| Compound | Space group | Theory | Mean Bader basin volume (Cu) [Å³] | Mean Bader basin volume (C) [Å³] | Mean Bader basin volume (N) [Å³] | Mean Bader basin volume (H) [Å³] |
|---|---|---|---|---|---|---|
| C4H6CuN8 | P21/c | r2SCAN+rVV10 | 9.8 | 7.2 | 17.8 | 3.3 |